Computed values

When ScSbO4 [I41md] is calculated with r2SCAN, the density is 5.39 g/cm³, the energy above competing phases is 23 meV/atom and the cohesive energy is 5.52 eV/atom. Experiment gives UO2F2 (R-3m) a density of 6.37 g/cm³ (calculated from X-ray cell, X-ray diffraction). When UO2F2 (uranium difluoride dioxide) [R-3m] is calculated with r²SCAN+rVV10, the density is 6.67 g/cm³, the energy above competing phases is -96 meV/atom and the cohesive energy is 6.16 eV/atom.